Calculated properties

| Formula | Space group | System | Theory | First-shell O bond distance (max.) [Å] | Relative volume change [%] |
|---|---|---|---|---|---|
| C10HgMn2O10 | P-1 | at 1.5 GPa | r2SCAN+rVV10 | 1.148 | -7.787 |
| C14H24N2NiO15P4 | C2/c | at p = 4 GPa | rVV10 | 1.828 | -11.33 |